Simulation summary

With LAK, we obtain for TiZr3Pd2 (P4mm) a mean density of states in a window of roughly ±0.4 eV centred on EF of 0.700 states/eV per atom.